First-principles data

surface reaction Mo(PF3)6(ads) → Mo(PF3)5(ads) + PF3(ads) on CO-covered Mo(110) (8.0 CO per nm²), supercell area of 1.75 nm²
functional: harmonic transition-state theory on RPBE//rev-vdW-DF2
remark: may be too fast, as any rise to the separated fragments isn't counted
common logarithm of the reaction probability per surface collision from the gas phase at 300 °C, layer blocking not included: -21.5